According to r2SCAN, the Mo Σ5(310) GB with interstitial O (site 1), interstitial C (site 3) and substitutional C (compressed site) has a segregation energy normalised per defect of -1.78 eV, an excess volume of 1.31 Å and a specific resistance of 2.623 fΩ m².
According to BEEF-vdW (VASP), oxygen adsorbed on -4.5%-strained Al(111) with a subsurface Rh layer has an adsorption energy of oxygen at a coverage of 1/4 ML of -4.30 eV and an adsorption energy of oxygen on increasing the coverage from 1/4 to 1/2 ML of -4.34 eV.
At the LDA (SIESTA, on a learned potential's structure, single-ζ) level, a Σ11(113) grain boundary in Cu shows a specific resistance of 0.06027 fΩ m².
At the PET-MAD (a learned potential, unrelaxed) level, the indium interstitial at site 1 (2 Ti, 5 Ge and 3 Si neighbours) in an amorphous Ti₀.₅₀(Si,Ge)0.50 contact layer on Si₀.₅Ge₀.₅ (sample 13) shows an energy change on segregation from the bulk of 1.58 eV.